Crystal	Symmetry	Functional	Remark	GaAl₂PAs₂–GaAl₂PSb₂ mixing energy (Cm endmembers as reference) [meV atom⁻¹]
Ga₂Al₄P₂SbAs₃	P1	hybrid DFT (HSE06)	doubtful: it includes the strain energy of another functional's geometry	8.026